Simulation summary

Pb2ScOsO6 in C2/m
functional: r2SCAN
energy advantage of parallel spin alignment over the best alternative arrangement: -88 meV per magnetic atom

Cs2PbFeI5F in Cm
functional: r²SCAN+U
energy advantage of parallel spin alignment over the best alternative arrangement: -4 meV per magnetic atom

Sc3N in P-3m1
functional: r2SCAN
energy advantage of parallel spin alignment over the best alternative arrangement: -32 meV per magnetic atom

NiOs2O6 in P42/mnm
functional: r²SCAN+U
remark: the magnetic order is undecided
energy advantage of parallel spin alignment over the best alternative arrangement: -43 meV per magnetic atom

Y2CoNi9 in Immm
functional: r2SCAN
energy advantage of parallel spin alignment over the best alternative arrangement: 185 meV per magnetic atom

FePtSi2 in P21/c
functional: r2SCAN
energy advantage of parallel spin alignment over the best alternative arrangement: -77 meV per magnetic atom

Mn2NiGa in Fm-3m
functional: r2SCAN
energy advantage of parallel spin alignment over the best alternative arrangement: 45 meV per magnetic atom

MnCrBO4 in Pnma
functional: r²SCAN+U
remark: the magnetic order is undecided
energy advantage of parallel spin alignment over the best alternative arrangement: -46 meV per magnetic atom

Mn6RuSn in P4/m
functional: r2SCAN
energy advantage of parallel spin alignment over the best alternative arrangement: -168 meV per magnetic atom

Mg11Mn7Fe2GaRhTiGe7O40 in R3m
functional: r²SCAN+U
remark: the magnetic order is undecided
energy advantage of parallel spin alignment over the best alternative arrangement: -145 meV per magnetic atom

FeCoIr2 in P4mm
functional: r2SCAN
energy advantage of parallel spin alignment over the best alternative arrangement: -44 meV per magnetic atom

Mn5SiO12 in Cmmm
functional: r²SCAN+U
energy advantage of parallel spin alignment over the best alternative arrangement: -29 meV per magnetic atom